DFT results

| Formula | Space group | Theory | Result |
|---|---|---|---|
| monoclinic NbGa2O5 | P2_1/m | r2SCAN meta-GGA | atomic volume 11.7 Å³/atom |
| Mg2NiP2 | Immm | r2SCAN+rVV10 | E_f -0.43 eV per atom |
| monoclinic WCuF8 | C2/c | r2SCAN+rVV10 | maximum magnetic moment on an individual atom 0.77 μB; saturation magnetization 0.00 T; ferromagnetic stabilization energy relative to the lowest competing magnetic order -3 meV per magnetic atom |
| Zn3InN3 | Cmc21 | r2SCAN meta-GGA | atomic volume 13.5 Å³/atom |